DFT results

corundum-type Mg4Ta2O9 (P-3c1, trigonal), Mg_Ta by HSE06 (remark: further charges may be stable) -> ZPL position for electron capture by a center of charge -2 3.64 eV, d_FC (electron capture, initial charge state -2) 1.26 eV, average phonon energy ⟨ħω⟩ for electron trapping at a defect of charge -2 61 meV, Huang–Rhys factor (lower bound) for electron capture in the -2 charge state 20.7, classical barrier for nonradiative electron capture in the -2 charge state 1.12 eV, peak emission energy E_em for electron capture at charge -2 (if radiative) 2.38 eV
YScGeO5 (C2/c), (110) surface, ending in O over YGeO by r²SCAN -> vertical relaxation of surface oxygen (negative towards the centre of the slab) -0.90 angstrom
brownmillerite dicalcium aluminate, N_O, 8c site at fractional coordinates (0.14, 0.06, 0.48), growth optimized for forming this defect by r²SCAN with HSE06 band edges (remark: further charges may be stable) -> formation energy ΔE_f with the Fermi level at the center of the bandgap 1.60 eV
orthorhombic ScPtZn2(010) surface (Pmmn, orthorhombic), outermost layer ScPt, subsurface Zn by r²SCAN -> work function Φ 3.2 eV
cubic La3Au3Bi4 (I-43d, cubic), Bi_i by r²SCAN+rVV10 with HSE06 band edges -> (3+/2+) charge transition level above the VBM 0.29 eV, (3+/2+) charge transition level below the CBM 0.48 eV, (2+/+) charge transition level above the VBM 0.42 eV, (2+/+) charge transition level below the CBM 0.35 eV, (+/0) charge transition level above the VBM 0.75 eV, (+/0) charge transition level below the CBM 0.02 eV
wolframite-type gallium tantalate, F_O, 4g site at (0.23, 0.11, 0.92), under growth conditions most favorable to the defect by r²SCAN with HSE06 band edges -> defect formation energy ΔH_D,q (q = +1, E_F = E_V) -3.15 eV, defect formation energy ΔH_D,q (q = 0, E_F = E_V) 1.17 eV, defect formation energy ΔH_D,q (q = -1, E_F = E_V) 6.12 eV
orthorhombic BaZnSnS4 (Fdd2, orthorhombic), F_S, 16b (0.13 0.46 0.88), allowed μ_i giving the lowest defect E_form by r²SCAN+rVV10 with HSE06 band edges -> defect formation energy ΔH_D,q (q = +1, E_F = E_V) -0.03 eV, defect formation energy ΔH_D,q (q = 0, E_F = E_V) 2.12 eV, defect formation energy ΔH_D,q (q = -1, E_F = E_V) 3.98 eV
cubic carbon (Fd-3m, cubic), O_C-As_C associate by HSE06 -> (2+/+) charge transition level above the VBM 0.42 eV, (2+/+) charge transition level below the CBM 4.88 eV
monoclinic Na3Tm2InSe6 (C2/m, monoclinic), N_Se, lattice site 4i, frac. coords [0.25, 0, 0.73] by HSE06 (remark: further charges may be stable; 4f levels left out) -> (+/-) charge transition level above the VBM 0.50 eV, (+/-) charge transition level below the CBM 1.71 eV
α-B (R-3m), B vacancy, site 18h at 0.14 0.86 0.14 by HSE06 -> (0/-) charge transition level above the VBM 0.50 eV, (0/-) charge transition level below the CBM 1.61 eV, (-/2-) charge transition level above the VBM 1.61 eV, (-/2-) charge transition level below the CBM 0.49 eV
Y3AlO6 (Cmc21) by r²SCAN -> volume 13 Å³/atom
triclinic strontium germanate(010) surface (P-1, triclinic), outermost layer 3 O, subsurface 2 Sr, from the bulk band edges by r²SCAN -> ionisation energy 6.1 eV
orthorhombic ScInO3(121) surface (Pnma, orthorhombic), outermost layer O, subsurface 3 O by r²SCAN -> calculated E_g(surface) 2.94 eV
antifluorite potassium sulfide, K vacancy migration, q = -1 by RPA+ on HSE06's orbitals (remark: not checked against measurements) -> migration energy for a nearest-neighbour jump of 3.70 Å 0.30 eV
C10H18O4Sn2 (P-1), (011) surface, ending in 2 H over H (out of H2C2O), C (out of H2C2), C (out of H2C), half a plane of H, SnH2, half a plane of H, H, 2 H (out of H2C), H2C (out of H2C2), HC2O (out of H2C2O), H and HO, from the bulk band edges by HSE06 -> EA 1.1 eV
cubic ordered AlSb0.25As0.75 (P-43m, cubic), Sb_i by HSE06 (remark: further charges may be stable) -> (3+/+) charge transition level above the VBM 0.19 eV, (3+/+) charge transition level below the CBM 1.17 eV, (+/-) charge transition level above the VBM 1.13 eV, (+/-) charge transition level below the CBM 0.23 eV